scheelite-type YAsO4 in I41/a | PET-MAD-S 1.6 (machine-learned potential) | arithmetic mean of the Voigt and Reuss shear moduli 77.67 GPa | aggregate Young's modulus Y (VRH) 199.5 GPa | elastic stiffness c11 273.4 GPa | elastic stiffness c12 127.0 GPa | elastic stiffness c13 94.06 GPa | elastic stiffness c33 223.9 GPa
(101̄1)-oriented SnAg₆Mg₈ surface in R3̄, 12.8-Å-thick slab | DFT (LDA) | mean density of states in a window of roughly ±0.2 eV centred on EF 0.400 states/eV per atom
(110)-oriented In₂AgSc₃ surface in P4/mmm, 7.1-Å-thick slab | HISS | computed energy gap 0.0 eV
Ga₃Ta₅, thin film exposing the (100) face, approx. thickness 10 Å, Al instead of the outermost Ga | hybrid DFT (HSE06) | mean density of states in a window of roughly ±0.2 eV centred on EF 0.564 states/eV per atom
ZrCs₂Cl₆ in Fm3̄m, neutral zirconium vacancy (V_Zr), supercell size: 36 atoms | DFT (r2SCAN) | average outward movement of the atoms coordinating the defect site -0.202 Å | largest host-atom relaxation distance 0.894 Å
Al₆CuNiPt₂ in P3m1, neutral aluminum vacancy (V_Al) (next to 3 Ni and 3 Pt), 30-atom supercell, referenced to the pure elements | hybrid DFT (HSE06) (remark: doubtful: it includes the strain energy of another functional's geometry) | formation energy 2.9 eV
SnNi₅Se₂ in I4/mmm, freestanding sheet, 2-layer | hybrid DFT (HSE06) | WF 5.1 eV
LaCo2Ga5 in Immm | DFT-PBEsol | mean density of states in a window of roughly ±0.2 eV centred on EF 0.525 states/eV per atom | arithmetic mean of the Voigt and Reuss shear moduli 48.40 GPa | aggregate Young's modulus Y (VRH) 125.1 GPa | Poisson's ratio (Voigt–Reuss–Hill average) 0.293 | isotropic aggregate VP 4.647 km/s | polycrystalline transverse sound velocity 2.516 km/s
(100)-oriented CuScB surface in Cmcm, 6.8-Å-thick slab | DFT (LDA) | computed energy gap 0.0 eV
Al6Ge5 in R-3c, Pd substituting for Ge (4-fold site), 1 in 20 | DFT (r2SCAN) | computed highest occupied to lowest unoccupied eigenvalue gap 0.000 eV
CrMo₅Ti₂N₈ in P3m1 | DFT (r2SCAN) | unit-cell parameter a 2.844 Å | unit-cell edge length c 22.15 Å
NiCoMo₂ in I4/mmm | PBEsol+SOC | mean density of states in a window of roughly ±0.2 eV centred on EF 0.843 states/eV per atom | maximum spin magnetic moment on a single atom 0.576 Bohr magnetons | largest orbital moment magnitude on any atom 0.033 Bohr magnetons
IrRuMgGe in F4̄3m, neutral antisite ruthenium on the iridium sublattice (Ru_Ir), supercell size: 32 atoms | DFT (r2SCAN) | mean density of states in a window of roughly ±0.4 eV centred on EF 0.483 states/eV per atom
Mo₂C, thin film exposing the (112̄0) face, approx. thickness 10 Å, Cr instead of the outermost Mo | hybrid DFT (HSE06) (remark: doubtful: the result may owe much to the strain of another method's geometry) | magnetic moment 0.6 Bohr magnetons per atom
NaO₂Cl in C2/c | DFT (LDA) | computed largest energy gap near the Fermi level 2.410 eV | computed highest occupied to lowest unoccupied eigenvalue gap 2.410 eV
Pt₃MnY₂Si₄ in P4̄m2, nickel-on-manganese substitution (Ni_Mn), 1 out of 4 | DFT (r2SCAN) | mean density of states in a window of roughly ±0.4 eV centred on EF 0.379 states/eV per atom | spin polarization around the Fermi energy 4.14 % | net spin magnetic moment per cell 10.69 Bohr magnetons | maximum spin magnetic moment on a single atom 3.601 Bohr magnetons
CrIr2 in P-62m, (10-10) surface, 6.2 Å film | DFT (r2SCAN) (remark: doubtful) | WF 5.0 eV
FeMoV₂ in P4/mmm, neutral molybdenum vacancy (Vac_Mo), 32-atom supercell, referenced to the pure elements | MACE-MPA-0 (machine-learned potential) | formation energy 2.5 eV
(010)-oriented Ti₃Se₄ surface in C2/m, 5.2-Å-thick slab | DFT-PBEsol | surface energy per unit area 0.8 J m-2
AgPbI3 in Cmc21, sheet, 1 layer | HSE06+D3(BJ) | ionisation energy 6.9 eV
Al₃WHf₂ in R3̄m | HISS | elastic stiffness c33 310.0 GPa | elastic stiffness c44 131.7 GPa | Poisson's ratio (Voigt–Reuss–Hill average) 0.212 | isotropic aggregate VP 5.628 km/s | polycrystalline transverse sound velocity 3.401 km/s | Debye temperature from elastic wave velocities 432.3 K
GaInAg₂Ca₄ in R3̄m | PET-MAD-S 1.6 (machine-learned potential) (remark: without LO-TO splitting) | highest-frequency Γ mode without LO–TO splitting 188 cm^-1
(110)-oriented HfNH surface in F4̄3m, 8.7-Å-thick slab | sX-LDA | electron affinity χ 3.1 eV
Ti₈SiGeC₄S₂ in Imm2 | DFT (r2SCAN) | formation energy from the elements -1.2 eV/atom
Cu₄Sc₃Si₄ in C2/m, germanium-on-silicon substitution (Ge_Si) (3-fold site), 1 out of 12 | DFT (r2SCAN) | unit-cell parameter a 7.516 Å | unit-cell parameter b 13.05 Å | unit-cell edge length c 3.944 Å | mean distance between the dopant and its 3 nearest neighbours 2.433 Å | relative change in volume per atom 0.395 %
(001)-oriented Sr₂P surface in Fd3̄m, 12.5-Å-thick slab | hybrid DFT (HSE06) (remark: doubtful: it includes the strain energy of another functional's geometry) | surface energy per unit area 0.4 J m-2
(101)-oriented Nb₂Ti surface in I4/mmm, 12.4-Å-thick slab | hybrid DFT (HSE06) | computed energy gap 0.0 eV
(100)-oriented Al₂ZnW surface in I4̄m2, 7.4-Å-thick slab | DFT (LDA) (remark: doubtful: it includes the strain energy of another functional's geometry) | surface energy per unit area 2.5 J m-2
Ga₂In₃Sc₃N₈ in P2/m, neutral indium vacancy (V_In) (site 2 of 2), supercell size: 32 atoms | LDA (VWN) (remark: doubtful: the moment doesn't fit the electron count, so bands are partly filled on this k-mesh) | net spin magnetic moment per cell 0.850 Bohr magnetons | maximum spin magnetic moment on a single atom 0.103 Bohr magnetons
Sc₂PBi in R3̄m, zirconium-on-scandium substitution (Zr_Sc), 1 out of 14 | DFT (r2SCAN) | mean density of states in a window of roughly ±0.4 eV centred on EF 0.363 states/eV per atom
Cd4SSe3 in Pm, neutral Cd interstitial, 32-atom cell | mBEEF | net spin magnetic moment per cell 0.069 Bohr magnetons | maximum spin magnetic moment on a single atom 0.016 Bohr magnetons
VY₂O₅ in C2/c, tungsten-on-yttrium substitution (W_Y) (6-fold site), 1 out of 8 | SCAN+rVV10 | net spin magnetic moment per cell 7 Bohr magnetons | maximum spin magnetic moment on a single atom 1.519 Bohr magnetons